First-principles data

Calculations on a substitutional Pb impurity at the Ga site in CuAu-type In0.5Ga0.5As (1 in 8) with PET-OMat-S (machine-learned potential) yield a substitution energy E_sub of 1.09 eV.

With PET-OMat-S+D3(BJ) (machine-learned potential), we obtain for a substitutional La impurity at the Sr site in SrF2 (strontium fluoride) [I4/mmm] (under -2.25% of biaxial strain in the (001) plane, 1 in 8) a substitution energy E_sub of 1.70 eV.

Calculations on Ge substituting for Sn in Ba2SnO4 [I4/mmm] (1 in 5) with PET-OMat-S (machine-learned potential) yield a substitution energy E_sub of 0.30 eV.

Calculations on a substitutional Sb impurity at the Si site (next to 3 Si and 1 Sn) in ordered Sn0.25Si0.75 [R3m] (1 in 21) with SCAN (remark: doubtful: it includes the strain energy of another functional's geometry) yield a substitution energy E_sub of 0.60 eV.

With PET-MAD-S 1.6 (machine-learned potential), we obtain for Ge substituting for Al (next to 10 Al and 2 Mo) in MoAl5 [C2/c] (1 in 30) a substitution energy E_sub of 0.71 eV.

Calculations on a substitutional Co impurity at the Ni site in Hg2Li4NiSn [R3m] (1 in 4) with PET-OMat-S (machine-learned potential) yield a substitution energy E_sub of 0.72 eV.

With WC, we obtain for a substitutional Cd impurity at the In site (next to 6 Sb) in InSb (indium(III) antimonide) [Cmcm] (1 in 12) (remark: doubtful: it includes the strain energy of another functional's geometry) a substitution energy E_sub of 0.23 eV.

Calculations on Nb substituting for Sc in SrScB4C4 [P4/m] (1 in 4) with DFT (PBEsol) yield a substitution energy E_sub of 2.07 eV.

Calculations on a substitutional Bi impurity at the Te site in MoS2Te2W [P-6m2] (1 in 8) with SevenNet-l3i5 (machine-learned potential) (remark: doubtful: it includes the strain energy of another functional's geometry) yield a substitution energy E_sub of 1.02 eV.

With TPSS, we obtain for a substitutional Ge impurity at the As site in chalcopyrite magnesium silicon arsenide (1 in 16) (remark: doubtful: it includes the strain energy of another functional's geometry) a substitution energy E_sub of 1.47 eV.

Calculations on In substituting for Sn (site 3 of 3) in HfSn3S7Se [Pm] (1 in 6) with PBE+D3(BJ) yield a substitution energy E_sub of 0.48 eV.

Calculations on a substitutional Cd impurity at the Hg site (next to 4 Te) in Hg3STe2 [P3m1] (1 in 12) with r2SCAN meta-GGA yield a substitution energy E_sub of -0.71 eV.